| Formula | Space group | System | Theory | Calculated band gap [eV] | measured |
|---|---|---|---|---|---|
| AlCuIrZr | F-43m, #216 | - | PBEsol+SOC | 0.00 | - |
| tetragonal BiOBr | - | - | DFT-HSE06 | 3.14 | band gap 2.75 eV (indirect) |
| ordered Mg0.8Zn0.2O | Immm, #71 | at p = 4 GPa | DFT-HSE06 | 5.34 | - |
| PbGe5C2 | Pmm2, #25 | - | HISS+SOC | 0.00 | - |
| chalcopyrite SnZnN2 | - | +1% equibiaxial strain in (001), other strain components zero | DFT-HSE06 | 1.16 | - |
| Al3P2Sb | I-4m2, #119 | ε_[001] = -1%, uniaxial | GW (G₀W₀@r2SCAN) | 1.76 | - |
| Sr2MgSe3 | P-3m1 | on the lattice of Sr2MgS3 | DFT-HSE06 | 2.72 | - |
| ordered CrTe1.5Se0.5 | P2_1, #4 | - | DFT-HSE06 | 0.00 | - |